Relaxed structures from a DFT study of interstitial H near the interface of SiO2 on Si0.75Ge0.25(110) strained to Si

They can include metastable forms and reference structures, such as a clean host or a free molecule. Learned potentials proposed many of the starting structures, and made any amorphous part.

A periodic cell (Ge48H13O146Si256, net moment 1 μB), relaxed in HSE06:
463
Lattice="10.8886 11.5491 0 -10.8886 11.5491 0 -0.1192 0.8476 31.2664" pbc="T T T"
Si 1.515 4.098 0.555
Si -2.923 6.084 0.642
Si -9.387 11.874 0.642
Si 1.5 11.874 0.644
Si -2.951 13.721 0.65
Si 1.509 15.646 0.554
Si -2.924 17.635 0.638
Si 2.864 6.044 0.68
Si 1.467 7.906 0.666
Si -8.158 9.885 0.728
Si 2.73 9.885 0.728
Si 7.936 13.72 0.657
Si 2.862 17.591 0.683
Si 1.468 19.454 0.664
Si 6.708 8.04 0.847
Si -2.824 9.943 0.811
Si 8.066 9.943 0.811
Si -7.982 13.756 0.789
Si 2.902 13.757 0.794
Si -4.18 8.039 0.852
Si -4.258 11.777 0.863
Si 6.632 11.776 0.874
Si -4.202 15.691 0.852
Si 6.685 15.691 0.855
Si 0.003 0.307 2.517
Si -1.389 2.208 2.471
Si 0.02 4.126 2.462
Si -1.394 6.026 2.472
Si 0.001 11.856 2.517
Si -1.392 13.756 2.472
Si 0.017 15.675 2.463
Si -1.396 17.576 2.471
Ge 0.013 7.954 2.58
Si -1.351 9.928 2.621
Ge 0.015 19.503 2.579
Si -1.348 21.477 2.621
Si 4.029 6.049 2.716
Si -6.898 9.908 2.711
Si 3.99 9.907 2.712
Si 4.025 17.597 2.719
Ge -5.497 7.995 2.805
Ge 5.395 7.997 2.803
Si -5.54 11.8 2.793
Si 5.346 11.799 2.799
Si -6.837 13.732 2.8
Si 4.049 13.732 2.804
Ge -5.481 15.677 2.827
Ge 5.404 15.676 2.827
Si 1.285 4.164 4.492
Si -2.687 6.045 4.499
Si -9.653 11.82 4.55
Si 1.233 11.818 4.549
Si -2.728 13.744 4.476
Si 8.161 13.745 4.472
Si 1.281 15.712 4.496
Si -2.685 17.594 4.5
Si 2.669 6.048 4.605
Si 1.3 7.943 4.618
Ge -8.245 9.903 4.65
Ge -2.704 9.905 4.605
Ge 2.643 9.903 4.649
Ge 8.187 9.907 4.605
Si -4.103 11.84 4.624
Si 6.787 11.84 4.625
Si 2.666 17.596 4.609
Si 1.299 19.493 4.619
Si -4.064 7.944 4.68
Si 6.828 7.946 4.677
Ge 2.607 13.749 4.655
Ge -8.278 13.75 4.652
Si -4.027 15.681 4.675
Si 6.86 15.681 4.672
Si -0.038 0.242 6.515
Ge -1.423 2.167 6.483
Ge -0.021 4.15 6.496
Si 4.084 6.042 6.503
Si -1.392 6.088 6.467
Si -0.041 11.789 6.513
Ge -1.425 13.714 6.491
Ge -0.022 15.697 6.503
Si -1.392 17.637 6.469
Si 4.079 17.59 6.507
Si -5.457 7.969 6.575
Si -0.027 7.977 6.553
Si 5.436 7.97 6.573
Si -6.804 9.897 6.571
Si -1.378 9.885 6.583
Si 4.087 9.897 6.568
Si -5.429 11.805 6.565
Si 5.46 11.805 6.565
Ge -6.811 13.756 6.596
Ge 4.076 13.754 6.596
Si -5.417 15.693 6.566
Si 5.469 15.693 6.561
Si -0.027 19.527 6.555
Si -1.375 21.437 6.584
Ge -2.768 6.061 8.422
Ge -2.765 17.608 8.426
Si 1.335 4.106 8.48
Ge 2.72 6.048 8.472
Si -4.146 8.003 8.528
Si 1.339 7.995 8.474
Si 6.75 8.005 8.525
Si -8.15 9.87 8.504
Si -2.747 9.893 8.497
Si 2.74 9.869 8.501
Si 8.146 9.896 8.498
Ge -9.541 11.815 8.475
Si -4.098 11.812 8.493
Ge 1.345 11.811 8.469
Si 6.793 11.812 8.492
Si -2.765 13.735 8.481
Si 8.124 13.736 8.469
Si -8.186 13.77 8.537
Si 2.701 13.765 8.535
Si -4.115 15.647 8.504
Si 6.773 15.648 8.495
Si 1.333 15.65 8.489
Ge 2.713 17.596 8.476
Si 1.336 19.545 8.479
Si -1.399 2.184 10.39
Si -0.011 4.081 10.407
Ge -1.342 6.06 10.394
Si 4.082 6.082 10.427
Si 0.02 8.018 10.426
Si -1.381 9.893 10.411
Ge -5.489 11.811 10.444
Si -0.04 11.812 10.431
Ge 5.403 11.808 10.444
Si -1.403 13.73 10.409
Si -0.011 15.623 10.42
Ge -1.339 17.603 10.398
Si 4.071 17.629 10.434
Si 0.017 19.567 10.432
Si -1.375 21.448 10.413
Si -0.034 23.367 10.439
Si -5.466 7.979 10.481
Si 5.436 7.981 10.477
Si -6.857 9.856 10.472
Si 4.038 9.853 10.466
Si -6.88 13.749 10.471
Si 4.008 13.745 10.467
Ge -5.468 15.667 10.475
Ge 5.413 15.668 10.458
Si 1.32 4.096 12.347
Ge 2.682 6.059 12.347
Si 1.348 11.793 12.339
Si -2.753 13.734 12.346
Si 8.132 13.737 12.313
Ge -2.754 6.051 12.378
Si -4.157 7.981 12.439
Si 1.31 8.015 12.398
Si 6.761 7.98 12.425
Si -8.187 9.893 12.417
Ge -2.743 9.894 12.38
Si 2.713 9.89 12.41
Ge 8.165 9.898 12.389
Si -9.542 11.802 12.358
Si -4.119 11.835 12.399
Si 6.774 11.834 12.4
Si -8.209 13.734 12.4
Si 2.675 13.729 12.392
Si -4.103 15.636 12.435
Si 1.311 15.637 12.368
Si 6.784 15.64 12.406
Ge -2.742 17.59 12.386
Ge 2.665 17.604 12.356
Si 1.303 19.564 12.406
Ge -1.367 2.211 14.242
Si 0.008 4.147 14.288
Si -1.359 6.058 14.3
Ge 4.11 6.056 14.325
Si -0.043 7.983 14.331
Si -5.479 11.82 14.314
Ge 0.018 11.767 14.319
Si 5.417 11.824 14.32
Si -6.828 13.722 14.308
Ge -1.373 13.749 14.293
Si 4.056 13.726 14.295
Si 5.426 15.618 14.319
Si 0.004 15.687 14.321
Si -1.354 17.6 14.315
Ge 4.074 17.593 14.345
Ge 0.024 23.329 14.349
Si -5.484 8.016 14.396
Si 5.451 8.014 14.38
Si -6.86 9.915 14.382
Si -1.417 9.86 14.362
Si 4.064 9.896 14.361
Si -5.446 15.612 14.367
Si -0.027 19.521 14.355
Si -1.396 21.408 14.377
Si 1.457 4.097 16.142
Ge -2.817 6.045 16.185
Si 2.687 6.059 16.221
Si -2.837 9.887 16.24
Si -4.154 11.803 16.245
Si 1.452 11.825 16.228
Si 6.764 11.817 16.24
Si 1.389 15.631 16.227
Ge -2.798 17.577 16.209
Ge 1.281 7.99 16.334
Si 2.756 9.89 16.341
Si 8.08 9.895 16.256
Si -9.519 11.859 16.335
Si -8.091 13.73 16.273
Ge -2.678 13.68 16.329
Si 2.785 13.745 16.255
Ge 8.202 13.737 16.26
Si -4.138 15.608 16.324
Si 6.737 15.629 16.253
Si 2.698 17.557 16.289
Si -4.214 7.999 16.383
Si 6.702 7.997 16.383
Si -8.173 9.929 16.369
Ge 1.317 19.525 16.357
Si -1.373 5.929 18.038
Si 0.191 4.192 18.06
Si -1.486 9.956 18.126
Si 0.078 11.689 18.094
Si -1.386 17.533 18.094
Si -1.219 2.327 18.167
Si 3.96 6.038 18.156
Si -0.236 7.966 18.233
Si -5.44 11.806 18.211
Si 5.464 11.8 18.193
Si 4.123 13.727 18.201
Si -6.756 13.754 18.238
Si 0.126 15.706 18.185
Si 5.447 15.656 18.225
Si 4.031 17.531 18.21
Si -0.205 19.543 18.24
Si -1.474 21.528 18.162
Si -0.029 23.369 18.249
Si 5.281 7.947 18.348
Si -5.51 15.747 18.258
Si -5.613 7.946 18.366
Si -6.892 9.984 18.377
Si 4.024 9.975 18.357
Si -1.398 13.924 18.395
O -2.709 14.672 19.081
O -2.286 5.498 19.344
H -7.701 13.703 19.392
H 3.201 13.709 19.373
O 8.641 14.3 19.383
O -2.383 17.322 19.399
O 1.036 4.334 19.483
O 3.044 6.031 19.522
O -2.304 10.183 19.539
O 0.909 11.516 19.496
O -4.444 11.73 19.519
O 6.437 11.732 19.519
H -1.119 12.973 19.54
O 1.048 15.888 19.549
O 8.539 10.127 19.554
O -10.036 11.602 19.62
O 6.396 15.648 19.578
O 3.117 17.516 19.574
O -7.773 10.284 19.749
O -4.716 16.049 19.689
O -4.799 7.68 19.794
O 6.068 7.693 19.788
O 3.173 10.265 19.752
Si -2.918 4.124 19.926
Si -3.119 15.974 19.92
Si 1.89 5.354 20.414
Si -3.437 10.881 20.446
Si 0.274 7.936 20.515
Si 1.798 10.64 20.533
Si 7.428 10.87 20.453
Si 1.921 16.906 20.458
Si 0.284 19.497 20.525
Si -9.12 10.669 20.576
O 0.973 6.548 20.999
O 1.108 9.249 20.965
O 1.03 18.133 21.007
O 1.071 20.83 21
H -1.042 8.005 21.176
H -1.037 19.522 21.174
Si -4.758 8.201 21.318
Si 6.107 8.202 21.314
O -4.187 9.712 21.271
O 6.655 9.722 21.288
O -2.627 15.75 21.423
O -2.615 4.134 21.486
O -2.811 11.922 21.509
O 8.076 11.905 21.509
O 2.511 4.547 21.656
O 2.507 16.109 21.718
O -8.926 11.483 21.946
O 1.926 11.5 21.883
O -6.23 8.25 22.003
O 4.635 8.231 22
O -3.885 7.227 22.292
O -3.895 18.778 22.283
O -7.822 13.679 22.572
O 3.068 13.668 22.559
O -5.946 15.528 22.565
O 4.95 15.522 22.587
Si -7.542 15.26 22.726
Si 3.355 15.244 22.751
Si -2.163 4.605 22.94
Si -2.18 16.169 22.899
O -1.699 6.163 23.012
Si -3.199 12.386 23.007
Si 7.7 12.385 23.005
O -4.287 13.568 23.014
O 6.615 13.569 23.017
O -1.704 17.721 23.006
Si 2.057 12.539 23.115
Si -8.811 12.545 23.154
O -0.96 15.252 23.392
O -0.931 3.715 23.453
Si -2.776 7.28 23.489
Si -2.786 18.835 23.481
O 0.7 1.69 23.645
Si 4.452 8.349 23.603
Si -6.422 8.353 23.608
O 0.683 13.243 23.604
Si -4.814 14.974 23.591
Si 6.089 14.969 23.608
O -2.455 8.871 23.663
O -2.468 20.426 23.654
O -3.522 4.389 23.814
O -3.882 11.155 23.762
O 7.012 11.166 23.775
O -1.872 12.815 23.792
O 9.033 12.818 23.778
O -3.533 15.944 23.777
O -7.647 9.314 23.977
O 3.22 9.302 23.967
Si -0.685 2.29 24.183
O 4.106 6.883 24.213
O 5.831 8.921 24.244
Si -0.697 13.847 24.155
O 4.108 18.435 24.211
O 2.937 4.076 24.259
O -5.042 8.91 24.258
O 2.943 15.587 24.286
Si -3.645 9.717 24.409
Si 7.232 9.719 24.406
O 2.662 11.784 24.416
O -8.193 11.801 24.456
O 0.797 10.064 24.827
H 0.416 20.76 24.811
O 0.819 21.627 24.829
H 0.388 9.2 24.861
Si -8.475 10.289 24.968
Si 2.392 10.279 24.955
O -5.547 14.843 25.037
O -3.049 18.412 25.044
O -3.043 6.856 25.051
O 5.356 14.829 25.054
Si -6.995 15.368 25.549
Si 3.911 15.353 25.569
Si 3.607 6.715 25.747
Si 3.609 18.258 25.745
O -0.776 2.542 25.788
O -0.768 14.119 25.759
O 2.005 6.968 25.864
O 2.007 18.511 25.861
O 7.599 9.939 25.961
O -3.274 9.954 25.96
O -0.592 7.16 26.143
O -0.592 18.709 26.139
O -1.816 4.89 26.344
O 4.005 5.251 26.302
Si -2.072 6.483 26.294
O -1.825 16.447 26.334
O 4.014 16.795 26.302
Si -2.076 18.04 26.286
O -7.991 10.044 26.499
O 2.889 10.049 26.485
H -4.224 12.273 26.48
H 6.68 12.273 26.477
O 3.284 14.242 26.54
O -7.631 14.256 26.513
O -6.518 7.851 26.581
O 4.37 7.861 26.576
Si 0.811 7.049 26.947
Si -1.417 15.008 26.946
Si 0.812 18.599 26.943
Si -1.42 3.45 26.962
Si -4.104 10.908 26.989
Si 6.783 10.907 26.988
O -5.551 10.266 27.194
O 5.325 10.285 27.191
Si -6.799 9.28 27.282
Si 4.083 9.291 27.275
O -2.752 7.043 27.644
O -2.738 14.366 27.64
O 8.142 14.363 27.65
O -2.754 18.599 27.638
O -9.492 12.87 27.816
O 1.395 12.871 27.819
O 0.889 5.787 27.921
O 1.013 8.329 27.896
Si -8.222 13.852 27.947
O 0.894 17.341 27.923
O 1.014 19.881 27.889
Si 2.667 13.847 27.964
O -0.393 3.605 28.204
O -0.388 15.16 28.188
O -3.383 10.909 28.433
O 7.505 10.902 28.431
O -0.999 12.045 28.575
O 9.89 12.045 28.574
O 2.19 3.651 28.712
O -1.191 9.45 28.733
O 2.189 15.2 28.718
O -1.19 20.998 28.734
Si 0.807 4.476 28.832
O -7.019 8.892 28.842
O 3.868 8.899 28.835
O -7.118 13.07 28.835
Si 0.806 16.027 28.829
O -3.502 4.964 28.944
O 3.758 13.059 28.864
O -3.494 16.517 28.936
Si -3.46 6.561 29.006
Si -10.327 12.136 28.983
Si 0.561 12.136 28.985
Si -3.413 14.922 29.006
Si 7.466 14.918 29.014
Si -3.46 18.114 28.999
O -4.966 7.151 29.092
Si 0.37 9.2 29.074
O 1.13 10.628 29.148
Si -1.942 10.834 29.104
Si 8.946 10.834 29.103
O -4.934 14.41 29.101
O 5.946 14.404 29.106
O -4.968 18.701 29.087
Si 0.373 20.75 29.071
O 1.131 22.178 29.145
Si 4.767 8.001 29.847
Si -6.121 7.996 29.854
Si -6.074 13.637 29.927
Si 4.812 13.633 29.941
O -2.575 6.992 30.305
O -2.565 14.487 30.328
O 8.317 14.482 30.334
O -2.577 18.545 30.3
O 0.565 4.858 30.383
O -10.206 12.885 30.414
O 0.681 12.884 30.416
O 0.559 16.405 30.382
O 0.495 8.528 30.534
O 0.499 20.076 30.53
O 3.777 7.002 30.652
O -2.045 10.921 30.706
O 8.842 10.924 30.705
O 3.779 18.544 30.658
O -5.368 12.476 30.799
O 5.521 12.474 30.81
O -5.374 9.001 30.871
O 5.516 9.003 30.865
H -7.326 10.754 30.861
H 3.561 10.753 30.861
O -6.891 14.611 30.925
O 4 14.614 30.937
H -5.301 16.581 31.007
H 5.59 16.579 31.007

A periodic cell (Ge48H13O146Si256, charge -1), relaxed in HSE06:
463
Lattice="10.8886 11.5491 0 -10.8886 11.5491 0 -0.1192 0.8476 31.2664" pbc="T T T"
Si 1.509 4.103 0.547
Si -2.926 6.083 0.635
Si -9.387 11.875 0.644
Si 1.498 11.874 0.642
Si -2.954 13.72 0.649
Si 1.508 15.643 0.555
Si -2.922 17.634 0.638
Si 2.864 6.045 0.678
Si 1.464 7.905 0.656
Si -8.159 9.885 0.73
Si 2.727 9.884 0.727
Si 7.936 13.719 0.658
Si 2.857 17.589 0.688
Si 1.467 19.456 0.669
Si -4.184 8.038 0.846
Si -2.829 9.944 0.806
Si 8.069 9.943 0.816
Si -7.987 13.761 0.786
Si 2.903 13.755 0.793
Si -4.204 15.692 0.85
Si 6.711 8.04 0.853
Si -4.264 11.778 0.861
Si 6.632 11.774 0.876
Si 6.684 15.689 0.853
Si 0.001 0.309 2.518
Si -1.391 2.209 2.472
Si 0.017 4.129 2.457
Si -1.399 6.028 2.468
Si -0.002 11.856 2.516
Si -1.395 13.756 2.467
Si 0.015 15.674 2.462
Si -1.397 17.576 2.471
Ge 0.011 7.956 2.572
Si -1.356 9.93 2.617
Ge 0.012 19.504 2.582
Si -1.35 21.479 2.626
Si 4.025 6.051 2.715
Si -6.9 9.909 2.713
Si 3.986 9.908 2.712
Si 4.023 17.598 2.722
Ge -5.498 7.996 2.802
Ge 5.392 7.998 2.804
Si -5.545 11.802 2.791
Si 5.344 11.799 2.8
Si -6.842 13.736 2.797
Si 4.047 13.733 2.804
Ge -5.485 15.679 2.824
Ge 5.403 15.677 2.827
Si 1.28 4.167 4.489
Si -2.69 6.048 4.498
Si -9.656 11.822 4.55
Si 1.23 11.82 4.549
Si -2.732 13.747 4.468
Si 8.157 13.747 4.473
Si 1.28 15.714 4.494
Si -2.689 17.596 4.5
Si 2.664 6.051 4.604
Si 1.294 7.946 4.615
Ge -8.248 9.905 4.65
Ge -2.707 9.909 4.603
Ge 8.183 9.908 4.608
Si -4.107 11.843 4.621
Si 6.783 11.842 4.628
Ge -8.282 13.754 4.65
Si 2.664 17.598 4.612
Si 1.296 19.494 4.621
Si -4.067 7.947 4.678
Si 6.823 7.947 4.68
Ge 2.64 9.905 4.65
Ge 2.605 13.751 4.655
Si -4.032 15.683 4.671
Si 6.857 15.684 4.673
Si -0.042 0.245 6.514
Ge -1.428 2.17 6.485
Ge -0.025 4.154 6.494
Si 4.077 6.046 6.504
Si -1.396 6.093 6.467
Si -0.043 11.793 6.513
Ge -1.429 13.718 6.479
Ge -0.025 15.701 6.499
Si -1.397 17.64 6.469
Si 4.076 17.594 6.512
Si -5.459 7.973 6.575
Si -0.031 7.982 6.552
Si 5.431 7.973 6.576
Si -6.808 9.901 6.571
Si -1.382 9.89 6.583
Si 4.081 9.9 6.574
Si -5.432 11.808 6.563
Si 5.456 11.808 6.568
Ge -6.815 13.759 6.593
Ge 4.072 13.758 6.599
Si -5.422 15.698 6.562
Si 5.466 15.697 6.563
Si -0.031 19.529 6.556
Si -1.379 21.439 6.586
Ge -2.77 6.066 8.425
Ge -2.77 17.612 8.427
Si 1.33 4.11 8.479
Ge 2.711 6.055 8.473
Si -4.147 8.01 8.527
Si 1.331 8.001 8.478
Si 6.743 8.008 8.528
Si -8.155 9.873 8.504
Si -2.748 9.9 8.498
Si 2.735 9.875 8.508
Si 8.141 9.898 8.5
Ge -9.547 11.818 8.472
Si -4.102 11.817 8.492
Ge 1.339 11.816 8.475
Si 6.788 11.815 8.495
Si -2.768 13.739 8.465
Si 8.119 13.74 8.471
Si -8.192 13.773 8.532
Si 2.695 13.771 8.538
Si -4.12 15.651 8.498
Si 1.328 15.657 8.486
Si 6.77 15.654 8.498
Ge 2.711 17.601 8.483
Si 1.331 19.548 8.481
Si -1.406 2.19 10.393
Si -0.017 4.087 10.405
Ge -1.348 6.067 10.4
Si 4.073 6.088 10.428
Si 0.014 8.027 10.434
Si -1.386 9.902 10.416
Ge -5.491 11.813 10.446
Si -0.042 11.821 10.438
Ge 5.398 11.813 10.448
Si -1.409 13.736 10.388
Si -0.017 15.63 10.413
Ge -1.35 17.61 10.404
Si 4.069 17.637 10.444
Si 0.012 19.569 10.435
Si -1.381 21.45 10.415
Si -0.042 23.37 10.436
Si -5.466 7.987 10.481
Si 5.425 7.987 10.481
Si -6.861 9.861 10.469
Si 4.028 9.86 10.478
Si -6.883 13.752 10.463
Si 4.006 13.752 10.47
Ge -5.477 15.676 10.465
Ge 5.409 15.676 10.461
Si 1.319 4.104 12.34
Si -9.544 11.805 12.347
Si -2.755 13.741 12.314
Si 8.122 13.744 12.317
Ge -2.761 6.058 12.385
Ge 2.678 6.069 12.355
Si -4.157 7.994 12.438
Si 1.306 8.025 12.408
Si 6.738 7.99 12.438
Si -8.187 9.897 12.416
Ge -2.739 9.905 12.391
Si 2.702 9.905 12.427
Ge 8.155 9.899 12.388
Si -4.123 11.844 12.402
Si 1.338 11.807 12.357
Si 6.768 11.836 12.405
Si -8.213 13.738 12.389
Si 2.672 13.736 12.393
Si -4.112 15.636 12.418
Si 1.307 15.644 12.359
Si 6.774 15.647 12.415
Ge -2.76 17.598 12.392
Ge 2.665 17.608 12.371
Si 1.301 19.569 12.409
Ge -1.367 2.219 14.238
Si 0.006 4.16 14.279
Si -1.356 6.072 14.302
Ge 4.114 6.055 14.33
Si -0.037 7.996 14.349
Si -5.466 11.829 14.333
Ge -0.002 11.818 14.331
Si 5.407 11.825 14.325
Si -6.827 13.723 14.287
Si 4.045 13.722 14.306
Ge -1.448 13.766 14.292
Si 5.411 15.624 14.329
Si -0.017 15.669 14.289
Si -1.356 17.597 14.31
Ge 0.011 23.328 14.33
Si -5.481 8.028 14.397
Si 5.424 8.036 14.399
Si -6.857 9.926 14.38
Si -1.401 9.886 14.371
Si 4.022 9.919 14.405
Si -5.441 15.609 14.355
Ge 4.07 17.608 14.372
Si -0.034 19.517 14.354
Si -1.402 21.407 14.372
Si 1.46 4.105 16.127
Ge -2.804 6.067 16.195
Si 2.714 6.053 16.247
Si -2.83 9.95 16.236
Si 6.759 11.82 16.243
Si -4.093 11.91 16.233
Si -8.11 13.723 16.236
Si 1.393 15.623 16.175
Si 6.744 15.647 16.25
Ge -2.814 17.556 16.193
Si 8.083 9.9 16.258
Si -9.53 11.854 16.306
Si 1.325 11.867 16.328
Si 2.758 13.724 16.257
Ge 8.193 13.745 16.251
Si -4.086 15.537 16.265
Si 2.691 17.555 16.323
Si -4.177 8.044 16.364
Ge 1.292 7.988 16.362
Si 6.715 7.993 16.379
Si -8.187 9.921 16.358
Si 2.69 9.945 16.394
Ge 1.297 19.515 16.368
Ge -2.494 13.718 16.488
Si 0.194 4.197 18.042
Si -1.221 2.334 18.146
Si -1.357 5.955 18.055
Si -1.507 10.012 18.147
Si -1.382 17.452 18.062
Si 4.027 5.988 18.172
Si -5.432 11.812 18.167
Si 5.456 11.798 18.199
Si -6.779 13.735 18.186
Si 4.117 13.732 18.192
Si -5.456 15.663 18.187
Si 0.236 15.749 18.176
Si 5.453 15.657 18.217
Si 4.086 17.568 18.22
Si -1.461 21.521 18.164
Si -0.025 23.38 18.226
Si 5.304 7.931 18.343
Si -5.573 7.983 18.328
Si -0.24 8.014 18.255
Si -6.888 9.997 18.348
Si -0.017 11.811 18.282
Si -0.24 19.501 18.25
Si 4.031 9.957 18.379
Si -0.85 13.882 19.037
O -2.426 14.336 19.306
O -2.274 5.499 19.352
H -7.708 13.719 19.353
H 3.209 13.716 19.377
O 8.653 14.301 19.378
O 1.278 16.139 19.403
O -2.346 17.079 19.351
O 1.071 4.295 19.451
O 3.102 5.975 19.536
O -2.391 10.131 19.541
O 0.965 11.352 19.532
O -4.501 11.732 19.528
O 6.437 11.736 19.523
O 8.544 10.131 19.55
O -10.002 11.671 19.587
O 6.405 15.642 19.571
O -4.591 15.725 19.601
O -7.771 10.287 19.728
O 3.343 17.656 19.691
O -4.779 7.716 19.772
O 6.101 7.681 19.785
O 3.258 10.204 19.831
Si -2.91 4.122 19.92
Si -3.011 15.713 19.917
Si 1.919 5.306 20.394
Si -3.493 10.878 20.444
Si 7.434 10.872 20.448
H -0.302 13.832 20.436
Si 0.311 7.908 20.529
Si -9.113 10.713 20.542
Si 2.074 17.038 20.465
Si 0.308 19.519 20.523
Si 1.862 10.555 20.589
O 0.98 6.489 20.963
O 1.165 18.238 21.044
O 1.014 20.908 20.959
O 1.2 9.158 21.066
H -0.995 7.991 21.211
H -1 19.478 21.202
Si -4.773 8.204 21.306
Si 6.136 8.195 21.309
O -4.245 9.732 21.304
O 6.671 9.719 21.288
O -2.617 4.123 21.485
O -2.831 11.912 21.499
O 8.086 11.905 21.506
O -2.659 15.701 21.475
O 2.517 4.503 21.65
O 2.547 16.14 21.711
O 1.953 11.442 21.937
O -8.907 11.51 21.923
O -6.247 8.214 21.993
O 4.669 8.216 22.006
O -3.888 7.232 22.275
O -3.862 18.777 22.279
O 3.049 13.674 22.535
O -7.768 13.667 22.609
O -5.923 15.546 22.579
O 4.967 15.496 22.588
Si 3.367 15.245 22.739
Si -7.517 15.256 22.733
Si -2.159 4.6 22.934
Si -2.171 16.143 22.923
O -1.705 6.161 23.004
Si -3.202 12.38 22.998
Si 7.726 12.373 23.006
O 6.628 13.546 23.04
O -4.283 13.568 23.025
O -1.687 17.695 23.012
Si 2.075 12.53 23.123
Si -8.789 12.544 23.152
O -0.919 3.719 23.445
O -0.939 15.239 23.415
Si -2.783 7.279 23.476
Si -2.759 18.82 23.479
O 0.729 1.706 23.645
Si -6.431 8.333 23.595
Si 4.493 8.346 23.607
O 0.689 13.203 23.626
Si -4.8 14.974 23.607
Si 6.102 14.951 23.615
O -2.463 8.873 23.652
O -2.423 20.408 23.662
O -3.511 4.375 23.816
O 7.057 11.147 23.782
O -3.884 11.158 23.769
O -1.863 12.796 23.776
O 9.064 12.814 23.766
O -3.512 15.928 23.826
O -7.665 9.284 23.965
O 3.287 9.334 23.968
H 0.458 9.608 24.131
Si -0.665 2.297 24.175
O 4.12 6.888 24.219
O -5.057 8.909 24.242
Si -0.691 13.825 24.16
O 4.113 18.417 24.213
O 2.947 4.089 24.258
O 5.877 8.899 24.252
O 2.956 15.574 24.279
Si -3.658 9.711 24.399
Si 7.276 9.7 24.412
O 2.692 11.795 24.432
O -8.196 11.775 24.452
H 0.405 20.742 24.773
O 0.809 21.607 24.831
O 0.866 9.906 24.943
O -3.059 6.857 25.037
Si -8.484 10.264 24.958
Si 2.439 10.282 24.966
O -5.547 14.834 25.046
O -3.035 18.401 25.043
O 5.367 14.819 25.061
Si 3.918 15.342 25.567
Si -6.991 15.372 25.55
Si 3.603 6.713 25.746
Si 3.617 18.246 25.748
O -0.77 2.547 25.781
O 2.004 6.95 25.847
O -0.776 14.09 25.766
O 2.016 18.502 25.868
O -3.293 9.937 25.955
O 7.637 9.926 25.97
O -0.612 7.133 26.141
O -0.584 18.702 26.141
O -1.856 4.878 26.331
O 4.016 5.252 26.305
Si -2.091 6.476 26.282
O -1.81 16.437 26.339
O 4.018 16.783 26.304
Si -2.066 18.029 26.287
O -7.994 10.022 26.489
O 2.916 10.082 26.503
H -4.231 12.263 26.473
H 6.695 12.254 26.465
O 3.286 14.235 26.539
O -7.639 14.26 26.509
O -6.507 7.84 26.581
O 4.356 7.861 26.583
Si 0.803 7.066 26.917
Si -1.414 14.994 26.948
Si 0.818 18.592 26.946
Si -1.425 3.452 26.953
Si -4.111 10.898 26.984
Si 6.806 10.893 26.985
O -5.56 10.263 27.204
O 5.355 10.259 27.192
Si -6.801 9.268 27.279
Si 4.093 9.292 27.284
O -2.776 7.035 27.632
O -2.741 14.363 27.642
O -2.747 18.591 27.637
O 8.149 14.349 27.652
O -9.496 12.876 27.815
O 1.396 12.867 27.818
O 0.894 5.813 27.915
O 1.014 8.342 27.872
Si -8.229 13.862 27.944
O 0.893 17.332 27.924
O 1.017 19.872 27.896
Si 2.67 13.841 27.963
O -0.395 3.629 28.189
O -0.384 15.145 28.189
O -3.382 10.905 28.424
O 7.513 10.905 28.435
O -1 12.043 28.572
O 9.894 12.044 28.578
O 2.184 3.663 28.703
O -1.192 9.446 28.732
O 2.193 15.194 28.718
O -1.185 20.998 28.736
Si 0.805 4.499 28.817
O -7.027 8.878 28.838
O 3.875 8.906 28.844
O -7.126 13.079 28.834
Si 0.808 16.017 28.83
O -3.5 4.955 28.943
O 3.76 13.053 28.862
O -3.496 16.516 28.937
Si -3.468 6.552 29
Si -10.322 12.136 28.982
Si 0.559 12.134 28.984
Si -3.416 14.921 29.005
Si 7.471 14.909 29.013
Si -3.457 18.113 28.999
O -4.977 7.135 29.095
Si 0.373 9.198 29.059
O 1.128 10.628 29.147
Si -1.943 10.831 29.098
Si 8.953 10.833 29.108
O -4.938 14.412 29.098
O 5.95 14.396 29.105
O -4.963 18.705 29.086
Si 0.378 20.749 29.071
O 1.137 22.177 29.139
Si -6.127 7.987 29.853
Si 4.772 8.002 29.851
Si -6.08 13.642 29.925
Si 4.813 13.628 29.941
O -2.581 6.99 30.296
O -2.568 14.485 30.326
O 8.319 14.476 30.336
O -2.574 18.544 30.3
O 0.563 4.868 30.373
O -10.202 12.882 30.413
O 0.679 12.885 30.413
O 0.56 16.397 30.381
O 0.503 8.521 30.518
O 0.501 20.08 30.532
O 3.783 7.002 30.654
O -2.051 10.922 30.7
O 8.847 10.922 30.71
O 3.773 18.54 30.663
O -5.375 12.48 30.796
O 5.521 12.469 30.812
O -5.378 8.997 30.864
O 5.522 9.004 30.868
H -7.329 10.753 30.861
H 3.56 10.755 30.861
O -6.896 14.617 30.922
O 4 14.609 30.934
H -5.299 16.582 31.001
H 5.588 16.575 31.005
